DFT results

At the hybrid DFT (HSE06) level, Rb4HClBr2 (P2/m) (-1% uniaxial strain along [001]) shows a volume of 37.6 Å³ per atom.
At the DFT (r2SCAN) level, TlAuScLi (F$\bar{4}$3m, no. 216) shows a volume of 18.5 Å³ per atom.